DFT results

1. Ba6Te5S (C2/m), at 600 K: r2SCAN+rVV10 phonon thermal conductivity in the a direction inside one 100 nm grain 1.4 W/m-K, intragrain lattice thermal conductivity along b for a grain size of 100 nm 1.2 W/m-K, lattice contribution to the thermal conductivity along c within one grain of size 100 nm 1.3 W/m-K
2. Eu3(BO3)2 (C2/c): r2SCAN ω_max 1323 1/cm, highest long-wavelength LO phonon frequency ωLO 1323 1/cm, mean phonon frequency 433 1/cm, Debye temperature from the mean lattice vibrational frequency 830 K, maximum phonon gap 282 1/cm, zero-point vibrational energy 80.5 meV atom⁻¹